{"formula": "Rb4GaVF12", "sg": "P-3m1", "case": "neutral V interstitial, 36-atom cell", "xc": "GGA-PBEsol", "maximum change in position of a host atom [Å]": 3.007}
{"formula": "LiPdGa2", "sg": "Fm-3m", "case": "neutral Pd vacancy, 32-atom cell, from the pure elements", "xc": "GGA-PBE", "remark": "doubtful: it includes the strain energy of another functional's geometry", "formation enthalpy [eV]": 2.09}